First-principles data

The etch step (*Si)GeH(OH)2 + H2O(g) → *SiH + GeH(OH)3(g) (H2O breaking the last Ge-Si back bond) on Si(111):H with one H per top Si (1.15 nm² slab cell) was studied in ωB97M-V//r2SCAN+rVV10 with a CCSD(T) cluster correction (remark: not checked against measurements), where its ΔE_ads before reaction (negative if bound) equals -0.37 eV, its reaction energy from the separated reactants to the separated products equals 0.12 eV, its reaction energy before product desorption, relative to the separated reactants equals -0.13 eV and its product desorption energy equals 0.25 eV. Within RPBE//r2SCAN+rVV10, the etch step (*O)3Sn(OH) + HCl(g) → (*O)3SnCl + H2O(g) (HCl replacing OH; Sn in place of the reacting Si atom) on α-cristobalite SiO2 cut along the (101) plane and hydroxylated to 4.9 Q³ Si–OH groups per nm² (A_cell = 1.63 nm²) (remark: not checked against measurements) is found to have a ΔE_ads prior to reaction (< 0 when bound) of -0.16 eV, a reaction energy from separated reactants to separated products of -0.56 eV, an energy of the adsorbed products relative to the separated reactants of -0.81 eV and a desorption energy of the gas-phase product of 0.25 eV. The etch step (*Si)2(*SiCl)GeCl + Cl(g) → Ge-Cl-Si, with the radical bridging the two atoms whose bond has parted (Cl• breaking the Ge-Si dimer bond, from the Ge side) on Si0.5Ge0.5(100) (2×1) reconstruction with one Cl on each atom of the dimers (initial bond lengths at one Ge site: Ge–Cl 2.16 Å, Ge–Si 2.40, 2.41, 2.46 Å, cell area 1.22 nm²) was studied in rev-vdW-DF2//r2SCAN+rVV10 (remark: not checked against measurements; one random arrangement of the alloy; without the halogen atom's spin-orbit coupling), where its ΔE_ads before reaction (negative if bound) equals -0.37 eV. Within HSE06-D3(BJ)//r2SCAN+rVV10, the etch step NF3(g) → F (on 1 Ge) + NF2 (on 1 Ge) (NF3 breaking its N-F bond) on bare Ge(100), with buckled dimers (p(2×2)) (1.28 nm² cell) (remark: not checked against measurements) is found to have a ΔE_ads before reaction (negative if bound) of -0.20 eV and an E(product) − E(separated reactants) of -3.04 eV.